DFT results

Task: estimate the HISS result for tetragonal SrHfIr2Al [I-4m2, No. 119].
Answer: density of states N(E) averaged over approximately E_F ± 0.4 eV 0.410 states/eV per atom

Q: What does AM05 give for a neutral Se-on-C antisite in Hf2CSe [P63/mmc] (32-atom cell)?
A: The density of states N(E) averaged over approximately E_F ± 0.4 eV is 0.291 states/eV per atom.

Q: What does MS-PBEl give for C49-titanium disilicide?
A: The density of states N(E) averaged over approximately E_F ± 0.4 eV is 0.271 states/eV per atom.

Q: What does DFT (PBEsol) give for hexagonal Y3NiZn2Al3 [P-62m, No. 189]?
A: The density of states N(E) averaged over approximately E_F ± 0.4 eV is 0.668 states/eV per atom.

Q: What does DFT (PBEsol) give for monoclinic MnAlB [P2/m, No. 10]?
A: The density of states N(E) averaged over approximately E_F ± 0.4 eV is 0.517 states/eV per atom.

Task: estimate the DFT (PBEsol) result for a Si_{Ge} center (site 1 of 3) in orthorhombic Y2Ni3TiGe4 [C222, No. 21] (1/12 substitution).
Answer: density of states N(E) averaged over approximately E_F ± 0.4 eV 0.498 states/eV per atom

Q: What does SG4 give for hexagonal Ti3C2Si [P6_3/mmc, No. 194]?
A: The density of states N(E) averaged over approximately E_F ± 0.4 eV is 0.304 states/eV per atom.

Q: What does LAK give for monoclinic Ru5Si [P2/m, No. 10]?
A: The density of states N(E) averaged over approximately E_F ± 0.4 eV is 0.995 states/eV per atom.

Q: What does hybrid DFT (HSE06) give for a V_{Se}^{0} center (next to 1 Ag and 3 In) in rhombohedral AgIn4SbSe8 [R3m, No. 160] (supercell of 28 atoms)?
A: The density of states N(E) averaged over approximately E_F ± 0.4 eV is 0.179 states/eV per atom.

Task: estimate the HISS result for tetragonal dititanium carbide [I4_1/amd, No. 141].
Answer: density of states N(E) averaged over approximately E_F ± 0.4 eV 0.338 states/eV per atom

Task: estimate the DFT (r2SCAN) result for tetragonal Ba2LaAu [P4mm, No. 99].
Answer: density of states N(E) averaged over approximately E_F ± 0.4 eV 1.197 states/eV per atom

Task: estimate the vdW-DF2 result for a V_{Zn}^{0} center (site 2 of 2) in orthorhombic Sc2Zn3Si [Fmmm, No. 69] (supercell of 36 atoms).
Answer: density of states N(E) averaged over approximately E_F ± 0.4 eV 0.572 states/eV per atom

Task: estimate the DFT (PBEsol) result for a V_{Y}^{0} center in orthorhombic CaYZn4 [Immm, No. 71] (supercell of 24 atoms).
Answer: density of states N(E) averaged over approximately E_F ± 0.4 eV 0.646 states/eV per atom

Q: What does DFT (r2SCAN) give for Zn substituting for Al in MnAl [Pm-3m] (1 in 16)?
A: The density of states N(E) averaged over approximately E_F ± 0.4 eV is 0.505 states/eV per atom, the degree of spin polarisation around E_F is -36.76 % and the largest single-site spin moment (m_max) is 3.424 Bohr magnetons.

Task: estimate the hybrid DFT (HSE06) result for Hf2Co3Al [P63/mmc].
Answer: density of states N(E) averaged over approximately E_F ± 0.4 eV 0.532 states/eV per atom

Task: estimate the DFT (PBEsol) result for Cd substituting for Mg (next to 12 Cu and 4 Mg) in SrMg3Cu8 [P3m1] (1 in 9).
Answer: density of states N(E) averaged over approximately E_F ± 0.4 eV 0.345 states/eV per atom